r2SCAN+rVV10 run on B interstitial embedded within the layer of free-standing monolayer InSe (remark: the same atoms are lower as another defect; not checked against measurements) finished: binding energy of the free neutral atom to the sheet (positive if bound) = 2.50 eV